Relaxed structures from a DFT study of Pd on Al's site in Al7BN8 (Cm)

They can include metastable forms and reference structures, such as a clean host or a free molecule. Learned potentials proposed many of the starting structures, and made any amorphous part.

A periodic cell (Al41B6N48Pd, charge -2, net moment 1 μB), relaxed in DD-RSH-CAM with forces of up to 0.15 eV/Å left:
96
Lattice="9.7657 0 0.0055 4.8829 -9.1373 0.0027 -0.0177 0 -10.5579" pbc="T T T"
Al 4.89 -9.126 -10.551
Al 4.857 -3.035 -10.552
Al 5.002 -6.096 -10.539
N 8.009 -3.03 -10.531
Al 9.882 -3.046 -10.527
Al 5.007 -0.011 -10.538
Al 2.469 -4.607 -9.657
Al 7.367 -4.574 -9.669
Al 2.503 -1.448 -9.652
N 5.282 -7.625 -9.622
N 10.384 -7.591 -9.627
Al 12.296 -7.58 -9.643
N 10.354 -4.602 -9.636
N 5.474 -4.536 -9.643
N 5.518 -1.559 -9.623
Al 7.382 -1.554 -9.648
N 10.378 -1.5 -9.632
Pd 7.494 -7.295 -9.436
Al 4.958 -7.613 -7.852
Al 4.957 -4.601 -7.866
Al 9.82 -4.571 -7.861
Al 4.957 -1.532 -7.858
Al 9.857 -1.536 -7.854
Al 9.822 -7.669 -7.832
N 12.777 -7.489 -7.759
N 3.028 -4.722 -7.804
N 7.908 -4.405 -7.782
N 7.936 -1.645 -7.802
N 3.048 -1.44 -7.787
N 7.975 -7.868 -7.47
N 5.534 -6.098 -6.981
Al 7.381 -6.137 -7.023
N 10.576 -6.104 -7.011
B 12.208 -6.116 -7.001
Al 2.501 -3.068 -6.992
N 5.705 -3.061 -7.014
B 7.351 -3.062 -7.013
N 10.426 -3.063 -6.996
N 0.821 -0.018 -6.987
N 5.562 -0.041 -6.975
Al 7.389 -0.014 -6.97
B 2.481 -0.007 -6.914
N 12.742 -6.105 -5.391
N 7.861 -3.038 -5.417
Al 4.876 -6.1 -5.277
N 8.001 -6.078 -5.261
Al 9.871 -6.102 -5.264
N 3.126 -3.071 -5.262
Al 5.003 -3.05 -5.265
Al 9.757 -3.058 -5.285
N 2.974 -0.065 -5.309
Al 4.868 -0.023 -5.271
Al 0.13 -0.015 -5.247
N 8.018 -0.01 -5.241
Al 12.257 -7.655 -4.362
N 5.495 -7.598 -4.361
Al 7.382 -7.587 -4.375
N 10.376 -7.65 -4.368
Al 2.493 -4.555 -4.372
N 5.482 -4.593 -4.367
Al 7.363 -4.588 -4.408
N 10.383 -4.554 -4.37
Al 7.376 -1.499 -4.361
Al 2.481 -1.601 -4.34
N 10.363 -1.572 -4.346
N 5.497 -1.517 -4.344
Al 4.974 -7.622 -2.576
Al 9.836 -7.609 -2.584
N 7.928 -7.483 -2.556
Al 4.954 -4.55 -2.583
N 7.919 -4.628 -2.612
Al 9.831 -4.581 -2.593
Al 4.942 -1.533 -2.562
Al 9.845 -1.513 -2.563
N 12.818 -7.743 -2.526
N 3.041 -4.451 -2.535
N 3.024 -1.69 -2.531
N 7.928 -1.393 -2.521
N 5.7 -6.075 -1.76
B 7.357 -6.02 -1.768
Al 7.402 -9.122 -1.679
N 10.617 -9.136 -1.748
N 10.441 -6.095 -1.746
Al 12.272 -6.094 -1.71
N 10.588 -3.055 -1.73
B 2.46 -3.042 -1.711
N 5.546 -3.043 -1.711
Al 7.389 -3.042 -1.697
N 0.672 0.001 -1.724
B 7.347 -0.006 -1.721
N 7.915 -5.868 -0.376
N 2.976 -3.071 -0.124
N 3.238 -0.14 -0.071
N 7.871 -0.01 -0.14
Al 9.746 -6.097 -0.03
N 12.884 -6.074 0.007

A periodic cell (Al41B6N48Pd, charge -3), relaxed in DD-RSH-CAM with forces of up to 0.14 eV/Å left:
96
Lattice="9.7657 0 0.0055 4.8829 -9.1373 0.0027 -0.0177 0 -10.5579" pbc="T T T"
Al 9.713 -6.161 -10.518
Al 5.009 -6.116 -10.525
Al 4.854 -3.056 -10.542
N 8 -3.057 -10.515
Al 9.87 -3.073 -10.516
Al 5.029 -0.001 -10.522
Al 2.461 -4.609 -9.651
N 5.04 -7.68 -9.623
N 10.533 -7.636 -9.635
Al 12.454 -7.599 -9.645
N 5.479 -4.551 -9.634
Al 7.384 -4.626 -9.628
N 10.351 -4.614 -9.622
N 5.503 -1.576 -9.621
Al 7.367 -1.574 -9.646
N 10.382 -1.521 -9.633
Al 2.506 -1.436 -9.648
Pd 7.611 -7.161 -9.361
Al 9.802 -7.649 -7.896
Al 4.954 -4.595 -7.861
Al 9.8 -4.573 -7.855
Al 4.949 -1.523 -7.855
Al 9.846 -1.531 -7.856
Al 4.959 -7.612 -7.839
N 3.029 -4.708 -7.8
N 7.93 -1.608 -7.802
N 3.042 -1.447 -7.785
N 12.781 -7.461 -7.7
N 7.897 -4.335 -7.738
N 7.977 -7.88 -7.441
Al 7.393 -6.122 -7.07
Al 12.256 -9.126 -6.963
N 5.535 -6.091 -6.977
N 10.569 -6.102 -7.008
B 12.199 -6.133 -6.991
Al 2.491 -3.069 -6.99
N 10.417 -3.057 -6.988
N 5.691 -3.048 -7.002
B 7.346 -3.046 -6.994
N 0.814 -0.022 -6.98
N 5.549 -0.027 -6.983
B 2.472 -0.005 -6.911
N 12.736 -6.101 -5.367
N 7.852 -3.023 -5.401
Al 4.871 -6.1 -5.278
N 7.99 -6.073 -5.272
Al 9.859 -6.107 -5.269
N 3.112 -3.069 -5.253
Al 9.748 -3.062 -5.278
Al 4.988 -3.05 -5.259
N 2.964 -0.072 -5.303
Al 4.857 -0.013 -5.283
Al 0.117 -0.018 -5.244
N 8.004 -0.011 -5.23
Al 12.249 -7.653 -4.351
N 5.487 -7.601 -4.36
Al 7.375 -7.586 -4.388
N 10.367 -7.65 -4.363
Al 2.478 -4.556 -4.363
N 5.473 -4.592 -4.361
Al 7.355 -4.587 -4.414
N 10.368 -4.56 -4.358
Al 7.36 -1.5 -4.352
Al 2.473 -1.599 -4.328
N 10.356 -1.574 -4.341
N 5.48 -1.513 -4.344
Al 4.963 -7.633 -2.573
Al 9.83 -7.618 -2.576
N 7.921 -7.497 -2.566
Al 4.944 -4.566 -2.575
N 7.908 -4.639 -2.621
Al 9.816 -4.605 -2.572
Al 4.933 -1.545 -2.558
Al 9.836 -1.53 -2.561
N 12.813 -7.747 -2.524
N 3.03 -4.452 -2.532
N 3.017 -1.691 -2.516
N 7.918 -1.422 -2.524
N 5.696 -6.092 -1.757
B 7.348 -6.039 -1.766
N 5.719 -0.019 -1.754
Al 7.402 -9.115 -1.66
N 10.428 -6.114 -1.721
Al 12.256 -6.101 -1.7
N 5.538 -3.057 -1.706
Al 7.383 -3.071 -1.684
N 10.579 -3.067 -1.723
B 2.454 -3.046 -1.7
N 0.671 -0.014 -1.728
B 7.333 -0.048 -1.705
N 7.921 -5.864 -0.401
N 7.86 -0.076 -0.188
N 2.973 -3.062 -0.121
N 12.892 -6.041 -0.009
N 3.235 -0.091 -0.039
Al 9.758 -0.039 -0.007

A periodic cell (Al41B6N48Pd, charge -1), relaxed in DD-RSH-CAM with forces of up to 0.14 eV/Å left:
96
Lattice="9.7657 0 0.0055 4.8829 -9.1373 0.0027 -0.0177 0 -10.5579" pbc="T T T"
Al 4.856 -3.024 -10.554
Al 4.92 -9.099 -10.535
Al 5.006 -6.072 -10.548
N 12.873 -6.092 -10.539
N 8.017 -3.029 -10.539
Al 9.892 -3.031 -10.531
Al 4.998 -0.02 -10.545
Al 2.476 -4.605 -9.658
Al 7.352 -4.539 -9.677
N 5.438 -7.571 -9.6
N 10.298 -7.569 -9.62
Al 12.24 -7.57 -9.635
N 10.357 -4.595 -9.645
N 5.472 -4.526 -9.642
N 5.526 -1.55 -9.622
Al 2.503 -1.458 -9.649
Al 7.392 -1.548 -9.646
N 10.378 -1.484 -9.626
Pd 7.552 -7.319 -9.454
Al 4.952 -4.599 -7.862
Al 9.825 -4.578 -7.866
Al 4.956 -1.535 -7.859
Al 9.826 -7.674 -7.805
Al 4.96 -7.613 -7.837
N 12.781 -7.501 -7.782
N 3.025 -4.727 -7.805
N 7.91 -4.451 -7.805
N 7.93 -1.665 -7.797
Al 9.85 -1.546 -7.85
N 3.044 -1.442 -7.785
N 7.919 -7.883 -7.54
N 5.529 -6.098 -6.978
Al 7.364 -6.133 -6.989
N 10.576 -6.111 -7.01
B 12.211 -6.114 -6.999
Al 2.497 -3.073 -6.989
N 5.707 -3.063 -7.014
B 7.34 -3.06 -7.005
N 10.423 -3.071 -6.998
N 0.81 -0.026 -6.988
N 5.557 -0.042 -6.972
Al 7.389 -0.026 -6.971
B 2.464 -0.035 -6.919
N 12.738 -6.109 -5.398
N 7.86 -3.05 -5.419
Al 4.871 -6.101 -5.272
N 8.008 -6.094 -5.258
Al 9.882 -6.103 -5.256
N 3.128 -3.071 -5.263
Al 5.004 -3.054 -5.262
Al 9.757 -3.058 -5.286
N 2.975 -0.059 -5.331
Al 4.872 -0.03 -5.262
Al 0.124 -0.018 -5.245
N 8.014 -0.012 -5.245
N 10.375 -7.653 -4.364
Al 12.255 -7.659 -4.364
N 5.493 -7.601 -4.362
Al 7.377 -7.596 -4.37
Al 2.494 -4.554 -4.374
N 5.485 -4.597 -4.365
Al 7.364 -4.598 -4.401
N 10.383 -4.553 -4.371
Al 7.378 -1.501 -4.359
Al 2.48 -1.599 -4.347
N 10.362 -1.571 -4.345
N 5.5 -1.52 -4.343
Al 4.97 -7.622 -2.58
Al 9.838 -7.608 -2.583
N 7.927 -7.481 -2.553
N 7.922 -4.643 -2.593
Al 9.839 -4.571 -2.598
Al 4.952 -4.543 -2.586
Al 4.946 -1.53 -2.562
Al 9.848 -1.504 -2.56
N 12.817 -7.742 -2.524
N 3.04 -4.449 -2.532
N 3.027 -1.684 -2.536
N 7.932 -1.384 -2.516
N 5.693 -6.073 -1.765
B 7.345 -6.033 -1.786
N 5.556 -9.127 -1.711
Al 7.403 -9.127 -1.687
N 10.625 -9.13 -1.739
B 12.236 -9.128 -1.722
N 10.442 -6.088 -1.747
Al 12.278 -6.093 -1.71
B 2.461 -3.04 -1.717
N 5.547 -3.04 -1.71
Al 7.389 -3.034 -1.704
N 10.592 -3.048 -1.732
N 7.867 -5.928 -0.353
N 12.769 -9.117 -0.109
Al 9.753 -6.065 -0.052
N 2.976 -3.071 -0.124
N 3.235 -0.148 -0.074

A periodic cell (Al41B6N48Pd, net moment 3 μB), relaxed in DD-RSH-CAM:
96
Lattice="9.7657 0 0.0055 4.8829 -9.1373 0.0027 -0.0177 0 -10.5579" pbc="T T T"
Al 4.976 -6.076 -10.547
N 12.866 -6.079 -10.539
N 8.017 -3.028 -10.534
Al 9.892 -3.044 -10.532
Al 5.057 -0.015 -10.545
N 5.309 -7.635 -9.633
Pd 7.397 -7.619 -9.608
N 10.359 -7.589 -9.628
Al 12.27 -7.578 -9.641
Al 2.48 -4.6 -9.645
N 10.369 -4.591 -9.629
N 5.486 -4.545 -9.635
Al 7.364 -4.51 -9.649
N 5.505 -1.56 -9.626
Al 7.375 -1.556 -9.638
Al 2.484 -1.506 -9.639
N 10.373 -1.493 -9.633
Al 4.955 -4.585 -7.856
Al 9.838 -4.558 -7.853
Al 4.958 -1.518 -7.854
Al 4.927 -7.605 -7.832
Al 9.876 -7.636 -7.829
N 12.777 -7.486 -7.776
N 3.035 -4.705 -7.799
N 7.92 -4.45 -7.802
N 7.927 -1.654 -7.793
Al 9.847 -1.533 -7.85
N 3.04 -1.401 -7.792
N 7.975 -7.783 -7.585
N 5.711 -9.136 -7.003
N 5.543 -6.095 -6.991
Al 7.378 -6.08 -6.953
N 10.591 -6.086 -7.003
B 12.216 -6.092 -6.986
Al 2.502 -3.052 -6.981
N 5.712 -3.05 -7.013
B 7.338 -3.041 -6.992
N 10.429 -3.048 -6.993
N 5.556 -0.02 -6.981
Al 7.387 -0.011 -6.967
B 2.466 -0.003 -6.95
N 12.747 -6.093 -5.394
N 7.864 -3.043 -5.409
N 2.981 -0.018 -5.365
Al 4.879 -6.092 -5.273
N 3.138 -3.052 -5.26
Al 5.014 -3.047 -5.258
Al 9.764 -3.047 -5.28
Al 0.135 -0.002 -5.251
Al 4.881 -0.008 -5.27
N 8.018 -6.08 -5.235
Al 9.896 -6.09 -5.249
N 8.024 -0.002 -5.247
N 5.5 -7.589 -4.354
Al 7.38 -7.578 -4.359
N 10.38 -7.641 -4.358
Al 12.263 -7.649 -4.363
N 5.494 -4.592 -4.358
Al 7.373 -4.588 -4.371
Al 2.497 -4.537 -4.37
N 10.384 -4.541 -4.358
Al 2.492 -1.575 -4.361
N 10.378 -1.553 -4.353
N 5.502 -1.504 -4.354
Al 7.381 -1.49 -4.364
Al 4.966 -7.623 -2.576
Al 9.845 -7.603 -2.579
Al 9.846 -4.576 -2.582
Al 4.961 -4.55 -2.579
Al 4.959 -1.537 -2.578
Al 9.847 -1.512 -2.575
N 12.813 -7.743 -2.518
N 7.926 -7.48 -2.521
N 7.926 -4.667 -2.545
N 3.045 -4.442 -2.526
N 3.039 -1.669 -2.529
N 7.93 -1.39 -2.52
N 5.727 0.001 -1.752
N 5.713 -6.082 -1.738
B 7.348 -6.053 -1.743
N 10.44 -6.091 -1.729
Al 12.273 -6.09 -1.709
B 2.461 -3.048 -1.721
N 5.551 -3.042 -1.711
Al 7.39 -3.034 -1.698
N 10.598 -3.046 -1.731
N 0.668 0.001 -1.717
Al 2.504 -0.004 -1.727
B 7.344 -0.002 -1.731
N 7.918 -5.938 -0.251
N 2.987 -3.059 -0.124
N 3.22 -0.127 -0.056
N 7.849 -0.007 -0.129
Al 9.795 -6.082 -0.011
Al 4.885 -3.044 0.003
Al 9.745 -0.015 -0.007

A periodic cell (Al41B6N48Pd, charge +1, net moment 2 μB), relaxed in DD-RSH-CAM with forces of up to 0.20 eV/Å left:
96
Lattice="9.7657 0 0.0055 4.8829 -9.1373 0.0027 -0.0177 0 -10.5579" pbc="T T T"
N 12.894 -6.108 -10.526
N 8.016 -3.026 -10.533
Al 9.892 -3.04 -10.534
N 5.532 -7.613 -9.633
Pd 7.522 -7.585 -9.601
N 10.247 -7.586 -9.628
Al 12.227 -7.58 -9.636
Al 2.495 -4.608 -9.643
N 10.378 -4.592 -9.636
N 5.481 -4.534 -9.632
Al 7.349 -4.486 -9.632
N 5.507 -1.553 -9.628
Al 2.469 -1.522 -9.624
Al 7.384 -1.55 -9.631
N 10.365 -1.492 -9.624
Al 9.841 -4.564 -7.857
Al 4.956 -1.517 -7.854
Al 4.963 -7.609 -7.827
Al 9.872 -7.636 -7.798
N 12.797 -7.501 -7.807
N 3.035 -4.71 -7.796
Al 4.951 -4.58 -7.85
N 7.925 -4.463 -7.811
N 7.919 -1.663 -7.785
Al 9.836 -1.546 -7.842
N 3.035 -1.409 -7.79
N 7.938 -7.802 -7.559
N 5.539 -6.089 -6.99
N 10.594 -6.092 -7.006
B 12.226 -6.081 -6.986
Al 2.496 -3.059 -6.975
N 10.425 -3.056 -6.992
N 5.711 -3.045 -7.01
B 7.329 -3.02 -6.979
N 0.819 -0.013 -7.003
N 5.555 -0.017 -6.982
Al 7.391 -0.016 -6.969
Al 7.362 -6.056 -6.947
B 2.443 -0.035 -6.94
N 12.743 -6.097 -5.404
N 7.86 -3.039 -5.411
N 2.978 -0.02 -5.376
Al 4.875 -6.089 -5.27
N 3.135 -3.053 -5.258
Al 9.761 -3.05 -5.278
Al 5.01 -3.044 -5.255
Al 4.882 -0.01 -5.267
N 8.019 -6.081 -5.242
Al 9.898 -6.088 -5.245
Al 0.127 -0.007 -5.245
N 8.019 0.001 -5.249
N 5.497 -7.591 -4.361
Al 7.376 -7.579 -4.368
N 10.377 -7.641 -4.359
Al 12.257 -7.65 -4.366
N 5.495 -4.589 -4.359
Al 7.371 -4.586 -4.375
Al 2.498 -4.54 -4.369
N 10.385 -4.542 -4.358
Al 2.487 -1.58 -4.36
N 10.374 -1.556 -4.351
N 5.5 -1.502 -4.353
Al 7.378 -1.487 -4.362
Al 4.957 -7.625 -2.588
Al 9.845 -7.6 -2.583
Al 9.852 -4.573 -2.586
Al 4.954 -4.542 -2.585
Al 4.959 -1.536 -2.581
Al 9.842 -1.512 -2.575
N 12.808 -7.747 -2.518
N 7.923 -7.481 -2.527
N 7.925 -4.672 -2.541
N 3.041 -4.442 -2.52
N 3.038 -1.668 -2.526
N 7.927 -1.383 -2.513
N 5.704 -6.083 -1.755
B 7.329 -6.056 -1.78
Al 2.488 -0.003 -1.75
N 5.542 -9.131 -1.716
N 10.612 -9.132 -1.743
B 12.231 -9.13 -1.742
N 10.444 -6.089 -1.726
Al 12.282 -6.094 -1.707
B 2.457 -3.045 -1.721
N 5.548 -3.039 -1.71
Al 7.385 -3.031 -1.697
N 10.596 -3.044 -1.73
N 7.884 -5.919 -0.281
N 12.751 -9.119 -0.098
N 2.984 -3.061 -0.119
N 3.191 -0.149 -0.069
Al 5.032 -6.061 0.001
Al 9.789 -6.05 -0.03
Al 4.881 -3.037 0
Al 0.016 -0.01 -0.008
Al 5.058 -0.037 -0.002
